DFT results

MnAu2Zn [Fm-3m]; r2SCAN; minimum Au–Zn interatomic distance 2.75 angstrom; minimum Mn–Au interatomic distance 2.75 angstrom
NdTe2 [P4/nmm]; r²SCAN+rVV10; minimum Te–Te interatomic distance 3.18 angstrom; minimum Nd–Te interatomic distance 3.27 angstrom
SrI$_{2}$·H$_{2}$O [Pnma]; r2SCAN; minimum O–H interatomic distance 0.97 angstrom; minimum Sr–O interatomic distance 2.68 angstrom; minimum H–I interatomic distance 2.92 angstrom
FeTi$_{2}$O$_{2}$(PO$_{4}$)$_{2}$ [P2$_{1}$/c]; r²SCAN+U; minimum P–O interatomic distance 1.52 angstrom; minimum Ti–O interatomic distance 1.75 angstrom; minimum Fe–O interatomic distance 2.09 angstrom
AgTi$_{3}$S$_{6}$ [P$\bar{3}$1c]; r2SCAN; minimum Ti–S interatomic distance 2.42 angstrom; minimum Ag–S interatomic distance 2.68 angstrom
BaYCuSe$_{3}$ [Cmcm]; r²SCAN+rVV10; minimum Cu–Se interatomic distance 2.45 angstrom; minimum Y–Se interatomic distance 2.81 angstrom; minimum Ba–Se interatomic distance 3.23 angstrom
K$_{2}$Zn$_{2}$Be$_{2}$Si$_{3}$O$_{11}$ [Imma]; r2SCAN; minimum Be–O interatomic distance 1.59 angstrom; minimum Si–O interatomic distance 1.60 angstrom; minimum Zn–O interatomic distance 1.94 angstrom; minimum K–O interatomic distance 2.63 angstrom
Rb$_{3}$In(IO$_{3}$)$_{6}$ [P$\bar{1}$]; r2SCAN; minimum I–O interatomic distance 1.80 angstrom; minimum In–O interatomic distance 2.13 angstrom; minimum Rb–O interatomic distance 2.79 angstrom